Simulation summary

V2CrFe in Fm-3m by revTPSS → density of states within about 0.2 eV of the Fermi level 0.426 states/eV per atom, mean Fermi velocity 3.038 10⁵ m/s